Simulation summary

When a Ga atom (neighbours O at 1.85, 1.89, 1.91 and 2.03 Å; H at 1.69 Å; nearest metal In at 2.95 Å; 1.69 Å from the defect) at an O vacancy holding one H (charge -1; as H on metal; the missing O was bonded to 3 In and 1 Ga; nearest metals Ga at 2.0 Å, In at 2.2 Å, In at 2.3 Å, In at 2.7 Å and In at 3.0 Å) in InGaZnO4 in a low-density amorphous state at 5.53 g/cm³ is calculated with LAK ΔSCF on r2SCAN geometries (remark: not checked against measurements; a learned potential made the glass; metals trap two of the electrons, and in HSE06 such forms are almost never as stable as charge +1; without the cell's charged background, about 0.2 eV higher per unit of positive charge), the Ga 2p XPS binding energy shift vs. the mean over Ga atoms in the defect-free film is -0.28 eV.
We ran LAK ΔSCF on r2SCAN geometries on a Ga atom (with a share of the trapped electrons; neighbours O at 1.92, 1.95 and 2.05 Å; nearest metal In at 2.72 Å; 3.22 Å from the defect) at interstitial H (charge -1; as a hydroxyl; nearest metals Zn at 2.6 Å, In at 2.7 Å, In at 2.8 Å, In at 3.0 Å and Ga at 3.2 Å) in In-Ga-Zn oxide (amorphous, 2:2:1 metal atomic ratio) (remark: not checked against measurements; a learned potential made the glass; metals trap two of the electrons, and in HSE06 such forms are almost never as stable as charge +1; includes a lasting rearrangement of the glass; without the cell's charged background, about 0.2 eV higher per unit of positive charge) and found that its Ga 2p XPS binding energy shift vs. the mean over Ga atoms in the defect-free film is -0.59 eV.
When a Ga atom (with a share of the trapped electrons; neighbours O at 1.84, 1.92 and 1.94 Å; nearest metal Ga at 2.47 Å; 1.61 Å from the defect) at an O vacancy (charge 0; the missing O was bonded to 3 Ga; nearest metals Ga at 1.6 Å, Ga at 1.6 Å, Ga at 2.4 Å, Ga at 3.2 Å and Zn at 3.4 Å) in amorphous In-Ga-Zn oxide (In:Ga:Zn = 1:2:1) is calculated with LAK ΔSCF on r2SCAN geometries (remark: not checked against measurements; a learned potential made the glass), the Ga 2p XPS binding energy shift vs. the mean over Ga atoms in the defect-free film is -0.37 eV.
When a Ga atom (neighbours O at 1.80, 1.83, 1.86 and 2.10 Å; nearest metal In at 2.92 Å; 3.09 Å from the defect) at an O vacancy (charge +2; the missing O was bonded to 2 In and 1 Ga; nearest metals In at 2.5 Å, In at 2.6 Å, Ga at 2.9 Å, Ga at 3.1 Å and In at 3.5 Å) in amorphous oxide of In and Ga in the atomic ratio 3:1 is calculated with LAK ΔSCF on r2SCAN geometries (remark: not checked against measurements; a learned potential made the glass; without the cell's charged background, about 0.2 eV higher per unit of positive charge), the Ga 2p XPS binding energy shift vs. the mean over Ga atoms in the defect-free film is 0.32 eV.
We ran HSE06 ΔSCF on r2SCAN geometries on a Ga atom (with a share of the trapped electrons; neighbours O at 1.96, 1.96 and 1.96 Å; nearest metal In at 2.67 Å; 1.53 Å from the defect) at an O vacancy holding one H (charge -1; as H on metal; the missing O was bonded to 1 In and 2 Ga; nearest metals Ga at 1.5 Å, In at 1.6 Å, Ga at 2.3 Å, Ga at 3.3 Å and Zn at 3.6 Å) in amorphous In-Ga-Zn oxide (In:Ga:Zn = 1:4:1) (remark: not checked against measurements; a learned potential made the glass; metals trap two of the electrons, and in HSE06 such forms are almost never as stable as charge +1; without the cell's charged background, about 0.2 eV higher per unit of positive charge) and found that its Ga 2p XPS binding energy shift vs. the mean over Ga atoms in the defect-free film is 0.20 eV.
We ran r2SCAN ΔSCF on the V_As-Si_Ga complex in ZB gallium monoarsenide (charge 0, atom: Ga with 3 As at 2.51 to 2.66 Å and 1 Ga at 2.77 Å, 2.0 Å from the defect) (remark: such values missed their lab check, which had only other elements; one k-point can split like atoms by about 0.3 eV) and found that its Ga 2p BE shift vs. pristine crystal is -0.25 eV, its initial-state component of the gallium 2p XPS chemical shift, referenced to the defect-free host is -0.12 eV and its ΔE_B(Ga 2p) due to final-state effects (vs. the pristine host) is -0.13 eV.
When the H_i-F_i complex in wurtzite gallium mononitride (charge 0, atom: Ga with 3 N at 1.91 to 1.93 Å and 1 F at 1.94 Å, 1.9 Å from the defect) is calculated with HSE06 ΔSCF on r2SCAN geometries (remark: such values missed their lab check, which had only other elements), the Ga 2p BE shift vs. pristine crystal is 0.66 eV.
When a Ga atom (neighbours O at 1.79, 1.84, 1.85 and 1.92 Å; nearest metal In at 3.00 Å) in In-Ga-Zn oxide (amorphous, 4:1:1 metal atomic ratio) (non-defective cell, melt-quench realization 2) is calculated with HSE06 ΔSCF on r2SCAN geometries (remark: not checked against measurements; a learned potential made the glass), the Ga 2p XPS binding energy shift vs. the mean over Ga atoms in the defect-free film is -0.16 eV.
When a Ga atom (neighbours O at 1.80, 1.83 and 1.85 Å; H at 1.66 Å; nearest metal Zn at 3.09 Å; 1.66 Å from the defect) at an O vacancy holding two H (charge 0; as two H on metals; the missing O was bonded to 1 In, 1 Ga and 2 Zn; nearest metals Ga at 1.8 Å, Zn at 1.8 Å, Zn at 2.5 Å, In at 2.9 Å and Zn at 3.5 Å) in In-Ga-Zn oxide (amorphous, 1:3:6 metal atomic ratio) is calculated with LAK ΔSCF on r2SCAN geometries (remark: not checked against measurements; a learned potential made the glass; includes a lasting rearrangement of the glass), the Ga 2p XPS binding energy shift vs. the mean over Ga atoms in the defect-free film is 0.01 eV.
We ran PBEsol ΔSCF on HSE06 geometries on a Ga atom (bonded to 1 H at 1.60 Å and 3 N at 1.95 to 1.96 Å; 2.3 Å from the defect's centre; 0.7 Å into the GaN from the interface at the Ga face (0001) of GaN) at an N vacancy (charge -1; 1.5 Å into the amorphous Si3N4 from the interface at the Ga face (0001) of GaN) in a stack of Si3N4 on the polar faces of GaN (remark: atoms' shifts narrowly missed their lab check; one small model of the interface; a bond of the stack has broken) and found that its Ga 2p BE shift (reference: mean line position inside defect-free GaN) is -0.46 eV, its gallium 2p chemical shift excluding final-state screening, referred to the average photoemission line inside the GaN without the defect is -0.30 eV and its contribution of final-state effects to the gallium 2p XPS peak shift from the mean position inside the GaN without the defect is -0.16 eV.
When a Ga atom (neighbours O at 1.86, 1.93, 1.93, 1.94 and 2.01 Å; nearest metal In at 2.98 Å) in amorphous In-Ga oxide (In:Ga = 1:1) (defect-free, quenched sample 2) is calculated with HSE06 ΔSCF on r2SCAN geometries (remark: not checked against measurements; a learned potential made the glass), the Ga 2p XPS binding energy shift vs. the mean over Ga atoms in the defect-free film is -0.33 eV.
When a Ga atom (with a share of the trapped electrons; neighbours O at 1.87, 1.90 and 1.93 Å; nearest metal Ga at 2.46 Å; 1.66 Å from the defect) at an O vacancy (charge 0; the missing O was bonded to 3 Ga; nearest metals Ga at 1.7 Å, Ga at 1.9 Å, Ga at 3.1 Å, Ga at 3.2 Å and Ga at 3.7 Å) in amorphous form of Ga2O3 is calculated with r2SCAN ΔSCF (remark: not checked against measurements; a learned potential made the glass; includes a lasting rearrangement of the glass), the Ga 2p XPS binding energy shift vs. the mean over Ga atoms in the defect-free film is -0.49 eV.
We ran r2SCAN ΔSCF on a Ga atom (with a share of the trapped electrons; neighbours O at 1.85, 1.87 and 1.90 Å; nearest metal In at 2.80 Å; 1.52 Å from the defect) at an O vacancy holding one H (charge -1; as H on metal; the missing O was bonded to 2 In and 1 Ga; nearest metals Ga at 1.5 Å, In at 1.7 Å, In at 2.3 Å, Ga at 3.8 Å and In at 3.9 Å) in In-Ga-Zn oxide (amorphous, 2:1:1 metal atomic ratio) (remark: not checked against measurements; a learned potential made the glass; metals trap two of the electrons, and in HSE06 such forms are almost never as stable as charge +1; without the cell's charged background, about 0.2 eV higher per unit of positive charge) and found that its Ga 2p XPS binding energy shift vs. the mean over Ga atoms in the defect-free film is -0.29 eV.
When a Ga atom (neighbours O at 1.81, 1.83, 1.86 and 1.98 Å; nearest metal Zn at 2.98 Å; 2.7 Å from the defect) at interstitial H (charge +1; as a hydroxyl; nearest metals Zn at 2.4 Å, Zn at 2.4 Å, Zn at 2.5 Å, Ga at 2.6 Å and Ga at 2.7 Å) in amorphous oxide of Ga and Zn in the atomic ratio 1:1 is calculated with HSE06 ΔSCF on r2SCAN geometries (remark: not checked against measurements; a learned potential made the glass; includes a lasting rearrangement of the glass; without the cell's charged background, about 0.2 eV higher per unit of positive charge), the Ga 2p XPS binding energy shift vs. the mean over Ga atoms in the defect-free film is 0.15 eV.
When a Ga atom (with a share of the trapped electrons; neighbours O at 1.92, 1.95 and 2.20 Å; nearest metal Ga at 2.81 Å; 1.52 Å from the defect) at an O vacancy holding one H (charge -1; as H on metal; the missing O was bonded to 1 In and 3 Ga; nearest metals Ga at 1.5 Å, Ga at 2.1 Å, Ga at 2.1 Å, In at 2.3 Å and In at 3.5 Å) in amorphous oxide of In and Ga in the atomic ratio 1:5 is calculated with LAK ΔSCF on r2SCAN geometries (remark: not checked against measurements; a learned potential made the glass; metals trap two of the electrons, and in HSE06 such forms are almost never as stable as charge +1; without the cell's charged background, about 0.2 eV higher per unit of positive charge), the Ga 2p XPS binding energy shift vs. the mean over Ga atoms in the defect-free film is -0.41 eV.
When a Ga atom (neighbours O at 1.82, 1.87 and 1.89 Å; H at 1.58 Å; nearest metal Zn at 3.20 Å; 1.58 Å from the defect) at an O vacancy holding one H (charge -1; as H on metal; the missing O was bonded to 1 In, 1 Ga and 2 Zn; nearest metals In at 1.4 Å, In at 2.1 Å, In at 2.1 Å, Zn at 3.0 Å and Ga at 3.4 Å) in amorphous In-Ga-Zn oxide (In:Ga:Zn = 4:2:3) is calculated with HSE06 ΔSCF on r2SCAN geometries (remark: not checked against measurements; a learned potential made the glass; metals trap two of the electrons, and in HSE06 such forms are almost never as stable as charge +1; without the cell's charged background, about 0.2 eV higher per unit of positive charge), the Ga 2p XPS binding energy shift vs. the mean over Ga atoms in the defect-free film is 0.22 eV.